First-principles data

| crystal | symmetry | system | method | remark | result |
|---|---|---|---|---|---|
| diamond cubic Si | Fd3̄m, cubic | C–Ge complex (Cᵢ–Ge_Si), charge 0, Cs symmetry, local vibrational mode: the highest of 2 | HSE06 at r²SCAN's lattice | - | harmonic frequency calculated in the 64-atom host supercell with one k-point 977 cm-1 |
| α-cristobalite SiO₂(101) with a single-silanol density of 4.9 nm⁻² | - | band of the O-H stretch of OH bonded to Si (3 modes per cell) at the reacting site before the step O-H* + SiMe3Cl → O-SiMe2Cl* + CH4, simulation cell of 1.6 nm² | DFT (PBEsol) | such values missed their lab check in r2SCAN+rVV10 | intensity-weighted harmonic frequency ΣI_iω_i/ΣI_i 3588 cm-1 |
| (0001) surface of β-Si₃N₄ bearing 6.0 NH₂ and 6.0 NH per square nanometer | - | band of the Mo-N stretch of N bonded to Mo and Si (mixed with the twist of NH2 bonded to two Si; one mode per cell) at the reacting site after the step N-H* + MoCl5 → N-MoCl4* + HCl, simulation cell of 1.5 nm² | rev-vdW-DF2 | such values missed their lab check in r2SCAN+rVV10; the product may have lower forms | harmonic vibrational frequency 1057 cm-1 |
| hydroxyl-covered monoclinic HfO₂(001) with 7.6 bridged OH groups per nm² | - | band of the rock of CH3 bonded to Si (the highest in wavenumber of 3 such; 3 modes per cell) at the reacting site after the step O-H* + SiMe3(NMe2) → O-SiMe3* + HNMe2, simulation cell of 1.1 nm² | rev-vdW-DF2 | such values missed their lab check in r2SCAN+rVV10; the product may have lower forms | intensity-weighted harmonic frequency ΣI_iω_i/ΣI_i 834 cm-1 |